In the lab, AgGaTe2 (I-42d) shows an electronic permittivity of 11.86 (in the basal plane, 300 K). According to r2SCAN+rVV10 with independent particles and G0W0's gap, AgGaTe2 (silver gallium telluride) (I-42d, #122) (structure from r2SCAN with the rVV10 vdW correction) has an electronic contribution to the dielectric constant of 8.90.
According to DFT (r2SCAN), LaPO4 (P21/c) has an electronic contribution to the dielectric constant of 3.35.
According to r2SCANh, Ca2ZnSi2O7 (P-421m) has an electronic contribution to the dielectric constant of 2.79.
At the hybrid DFT (HSE06) level, perovskite gadolinium scandate (r2SCAN-D4 optimized structure) (remark: on the structure from r²SCAN+D4) shows an electronic contribution to the dielectric constant of 4.21.